Calculated properties

r2SCAN meta-GGA gives a (001)-oriented surface of monoclinic Pb₂O₃ in #14 (top layer Pb (out of PbO), then O, O (out of PbO), Pb, O, O, Pb, PbO, O, O, PbO and Pb) a directionally averaged tensile surface stress of -0.4 N/m.

r2SCAN meta-GGA predicts that a neutral Li vacancy in Li2Pr2Ge3 in Cmcm (Li-rich) has an E_f of 1.25 eV.